Computed values

[HSE06] double perovskite MgBa₂TeO₆: E_form = -2.3 eV/atom
[r²SCAN] Be₂₂W in Fd3̄m, no. 227: E_form = 0.0 eV/atom